DFT results

C18H16N2O6 (P-1) | r2SCAN+rVV10 | energy above the hull (EAH): 201 meV per atom | atomization energy per atom: 5.14 eV/atom | calculated density: 1.53 g/cm3